Computed values

GGA-PBE gives rhombohedral Sb2CS in R3m a density of electronic states g(E) within roughly 0.2 eV on either side of the Fermi level of 0.309 states/eV per atom and an average Fermi velocity of 7.353 10⁵ m/s.

MACE-MPA-0 (machine-learned potential) predicts that tetragonal LaRh2InPb intermetallic in I4mm has a compression modulus of 79 GPa.

GGA-PBEsol predicts that monoclinic In2GeSiO7 in Cm (+3.6% biaxial strain in the (001) plane) has a longest In–neighbour distance in the first coordination sphere of 2.313 Å and a strain along the (001) plane normal of -3.820 %.

PBE0@PBE predicts that monoclinic zirconium tungsten oxide ZrWO5 in Pm (+2% biaxial strain in the (001) plane, other dimensions held) has a computed Eg (direct) of 3.373 eV.